Computed values

rev-vdW-DF2 run on Cu(P(CH3)3)(acac) adsorbed on Al-terminated θ-CuAl2(001) precovered with 1.6 acac per nm², 1.83 nm² cell, acac: acetylacetonate (remark: this method missed its lab check on clean surfaces; the surface itself rearranges; an adsorbed state may be short-lived; it may split as it lands; a bond is so stretched that an adsorbate may be little more than its pieces) finished: adsorption energy penalty vs. the clean surface (positive = weaker binding) = 0.02 eV
r2SCAN+rVV10//rev-vdW-DF2 run on Mo((CH3)3CN)2Cl2 adsorbed on Mo(110) precovered with 14.3 Zn per nm², 1.75 nm² of surface per periodic cell (remark: the same calculation in rev-vdW-DF2 missed its lab check on clean surfaces; an adsorbed state may be short-lived; it may split as it lands; the clean surface was searched harder than the layer) finished: adsorption energy penalty vs. the clean surface (positive = weaker binding) = 4.15 eV
rev-vdW-DF2 run on SiH2I on the Si-terminated (111) facet of TiSi2 (C54 structure) after preadsorption of 1.7 C6H6 per nm², 1.82 nm² of surface per periodic cell (remark: this method missed its lab check on clean surfaces; the clean surface's cell may differ in width) finished: adsorption energy penalty vs. the clean surface (positive = weaker binding) = -0.15 eV
RPBE//rev-vdW-DF2 run on NH2(ads) on Ru(0001) (1.9 CH3C5H4/nm² preadsorbed), 1.59 nm² of surface per periodic cell (remark: the same calculation in rev-vdW-DF2 missed its lab check on clean surfaces; the clean surface's cell may differ in width) finished: adsorption energy penalty vs. the clean surface (positive = weaker binding) = 0.22 eV
rev-vdW-DF2 run on adsorbed SiH4 on a CoSi(100) surface terminated by cobalt and silicon and already carrying 2.6 acetylacetonate ligands per square nanometer, 1.56 nm² cell, acac: acetylacetonate (remark: this method missed its lab check on clean surfaces; it may split as it lands; the clean surface's cell may differ in width) finished: adsorption energy penalty vs. the clean surface (positive = weaker binding) = 0.31 eV
r2SCAN+rVV10//rev-vdW-DF2 run on SiHCl3 on nickel-terminated δ-Ni2Si(100) (axes b < a < c) with a pre-existing CO coverage of 5.7 per nm², 1.05 nm² of surface per periodic cell (remark: the same calculation in rev-vdW-DF2 missed its lab check on clean surfaces; the layer rearranges into a higher form than its reference, and a lower one may exist; it may split as it lands; an adsorbed state may be short-lived) finished: adsorption energy penalty vs. the clean surface (positive = weaker binding) = 1.02 eV
rev-vdW-DF2 run on CH3CH2OH adsorbed on Rh(111) precovered with 2.5 Me-amd per nm², 1.57 nm² cell, Me-amd: N,N'-dimethylacetamidinate (remark: this method missed its lab check on clean surfaces; the clean surface's cell may differ in width; it binds differently on the clean surface) finished: adsorption energy penalty vs. the clean surface (positive = weaker binding) = -0.07 eV
RPBE//rev-vdW-DF2 run on Al(CH3)3 adsorbed on an aluminum-terminated Al3Ti(110) slab precovered with 6.4 iodine atoms per nm², 1.4 nm² of surface per periodic cell (remark: the same calculation in rev-vdW-DF2 missed its lab check on clean surfaces; an adsorbed state may be short-lived; the layer has a lower arrangement that the search missed; it binds differently on the clean surface) finished: adsorption energy penalty vs. the clean surface (positive = weaker binding) = 0.18 eV